Computed values

Ca2SiSe4 (space group Cmmm)
functional: PBEsol
formation enthalpy: -1.19 eV/atom

monoclinic Ag2SbSn (space group #11), neutral tin on the silver site (Sn_Ag) (site 1 of 2), supercell of 32 atoms
functional: PBEsol
D(E) averaged from about 0.4 eV below to about 0.4 eV above EF: 0.389 states/eV per atom

tavorite CoFLiO4S, neutral lithium vacancy (V_Li), supercell of 32 atoms
functional: PBEsol
net spin magnetisation per cell: 13 μ_B
maximum atom-resolved spin moment: 2.698 μ_B

SnGe11 (space group C222), neutral Sn-on-Ge antisite (site 5 of 5), 24-atom cell
functional: HSE06
D(E) averaged from about 0.4 eV below to about 0.4 eV above EF: 0.014 states/eV per atom

(110)-oriented tetragonal HgPt surface (space group #123), 8.4 Å thick
functional: HSE06
D(E) averaged from about 0.2 eV below to about 0.2 eV above EF: 0.233 states/eV per atom

monoclinic AlAsGaIn3Sb4 (space group #6)
functional: N12
mean atomic volume: 31.0 Å3/atom

tausonite (O3SrTi), hafnium replacing strontium (Hf_Sr), substituted fraction x = 1/8
functional: r2SCAN+D3(BJ)
remark: doubtful: the moment doesn't fit the electron count, so bands are partly filled on this k-mesh
net spin magnetisation per cell: 0.667 μ_B
maximum atom-resolved spin moment: 0.061 μ_B

SrAu2Ge2 (space group P4/nmm)
functional: r2SCAN
D(E) averaged from about 0.2 eV below to about 0.2 eV above EF: 0.398 states/eV per atom

MgLaRhSi2 (space group I-4m2), (100) surface, 10.3 Å film
functional: vdW-DF-cx
D(E) averaged from about 0.2 eV below to about 0.2 eV above EF: 0.598 states/eV per atom

(100)-oriented tetragonal BBe4 surface (space group #129), 8.3 Å thick
functional: HSE06
computed band gap Eg: 0.00 eV

monoclinic Au3GaInSn (space group #11), neutral tin on the gallium site (Sn_Ga), 24-atom cell, μi = μi(pure element)
functional: r2SCAN+SOC
remark: doubtful: it includes the strain energy of another functional's geometry
formation energy: 0.39 eV

(101)-oriented tetragonal Ca2Ga2Sr surface (space group #127), 7.7 Å thick
functional: r2SCAN
remark: doubtful: it includes the strain energy of another functional's geometry
γ_surf: 0.67 J m-2

InGaB2N4 (space group I-42m), neutral In vacancy, 32-atom cell
functional: r2SCAN
computed maximum bandgap in the neighbourhood of the Fermi energy: 0.827 eV
computed gap between the highest occupied and lowest unoccupied levels: 0.000 eV

Na2MgH4S2O8 (space group P-1), As substituting for O (site 4 of 4), 1 in 16
functional: r2SCAN+D3(BJ)
computed maximum bandgap in the neighbourhood of the Fermi energy: 2.170 eV
computed gap between the highest occupied and lowest unoccupied levels: 1.083 eV

MoRu6, (001) slab, slab thickness ca. 12 Å, Miller indices {210} in the underlying cubic lattice, Fe substitution at the outermost Ru positions
functional: PBEsol+DMFT
maximum long-time d-shell magnetic moment in the paramagnetic phase: 2.342 μ_B
largest equal-time local magnetic moment of any d shell: 2.661 μ_B

tetragonal AlBaSi2Zn (space group #119)
functional: MS0
remark: doubtful: it includes the strain energy of another functional's geometry
formation enthalpy: -0.20 eV/atom